First-principles data

* α-cristobalite SiO2(101) slab with 4.9 single Si–OH groups per square nanometer of surface, reaction In-O-H* + InMe3 → In-O-InMe2* + CH4 (next cycle's ligand exchange; following O-H* + InMe3 → O-InMe2* + CH4 and then O-InMe2* + H2O → O-InMe(OH)* + CH4 and then O-InMe(OH)* + H2O → O-In(OH)2* + CH4; the grafted In is bonded to one O and one OH of the surface), 1.63 nm² cell: transition-state theory on rev-vdW-DF2//r2SCAN+rVV10 (remark: r2SCAN+rVV10 missed its lab check on barriers; the reference surface relaxed to a lower form; the starting fragment isn't quite the equation's) log10 of the rate of crossing the barrier in s⁻¹ (from the gas at 1 Torr, per free site, 100 °C) -0.5, log10 of the rate of crossing the barrier in s⁻¹ (from the gas at 1 Torr, per free site, 200 °C) -0.5, log10 of the rate of crossing the barrier in s⁻¹ (from the gas at 1 Torr, per free site, 300 °C) -0.6, log10 of the rate of crossing the barrier in s⁻¹ (from the gas at 1 Torr, per free site, 400 °C) -0.6, log10 of the rate constant of crossing the barrier in s⁻¹ (from the adsorbed state, 100 °C) 4.2, log10 of the rate constant of crossing the barrier in s⁻¹ (from the adsorbed state, 200 °C) 5.9